First-principles data

orthorhombic ZrSi2 (zirconium silicide) (No. 63), Cr-on-Si substitution, the lowest of the inequivalent sites by r²SCAN -> Bader charge of Cr 0.41 e, magnetic moment of Cr 3.62 μB, relaxation volume 3.5 Å³, shortest Cr-Si distance 2.60 Å, shortest Cr-Zr distance 2.90 Å
IrAl (Pm-3m), Cr migration by the vacancy mechanism, on Al's site, paired with a vacancy of Al by r²SCAN -> Bader charge of Cr (at the transition state) 0.96 e, magnetic moment of Cr (at the transition state) 3.15 μB, relaxation volume (at the transition state) 2.6 Å³, shortest Cr-Ir distance (at the transition state) 2.38 Å